* a single Co adatom on monolayer 1T-ZrS2: r2SCAN+rVV10 minimum adatom–S distance in the ground-state adsorption geometry 2.17 angstrom, h$_{ad}$ at the global-minimum site (zero at the clean surface's outermost atom) 0.40 angstrom, QTAIM (Bader) charge at the minimum-energy site 0.43 e, absolute value of the Hirshfeld-projected spin moment on the adatom, most stable site 1.37 Bohr magnetons
* isolated Pb adatom on a 1T-SnS$_2$ monolayer: r2SCAN+rVV10 (remark: may depend on the cell and k-mesh) distance to the closest S atom at the transition state for the easiest surface hop 2.66 angstrom, height above the topmost atom of the clean surface at the saddle point of the lowest-barrier hop 1.88 angstrom, Bader partial charge at the lowest-barrier hop's transition state 0.88 e, abs(μ$_{spin}$) on the adatom (Hirshfeld, easiest-hop saddle) 0.35 Bohr magnetons
* isolated Os adatom on a 1T-HfS$_2$ monolayer: r2SCAN+rVV10 minimum adatom–S distance in the ground-state adsorption geometry 2.30 angstrom, h$_{ad}$ at the global-minimum site (zero at the clean surface's outermost atom) 0.58 angstrom, QTAIM (Bader) charge at the minimum-energy site 0.11 e, absolute value of the Hirshfeld-projected spin moment on the adatom, most stable site 1.38 Bohr magnetons